DFT results

α-cristobalite SiO2(101) surface with 4.9 single silanols/nm², etch step (*O)3Si(CH3) + HF(g) + H2O(g) → (*O)2SiF(CH3) + *OH + H2O(g) (HF breaking the Si-O back bond, with H2O as the proton's relay), 1.63 nm² surface cell by HSE06-D3(BJ)//r2SCAN+rVV10 with a ωB97M-V cluster correction (remark: r2SCAN+rVV10 missed its lab check on barriers) -> ΔE‡ relative to the adsorbed reactants 1.57 eV, transition-state energy relative to the separated reactants 0.31 eV, Ea,rev (from an intermediate) 0.10 eV
hydrogen-terminated silicon (111) with one Si-H bond per top-layer atom, etch step (*Si)3Si• + CH3F(g) → (*Si)3SiF + CH3(g) (the dangling bond taking F from CH3F), 1.15 nm² surface cell by HSE06-D3(BJ)//r2SCAN+rVV10 with a CCSD(T) cluster correction (remark: this method missed its lab check on barriers; semilocal DFT tends to lower or remove radicals' barriers) -> ΔE‡ relative to the adsorbed reactants 1.11 eV, transition-state energy relative to the separated reactants 0.97 eV, ΔE‡_rev (adsorbed products → TS) 2.07 eV, largest forward energy span between any two states of the reaction profile, including desorption 1.11 eV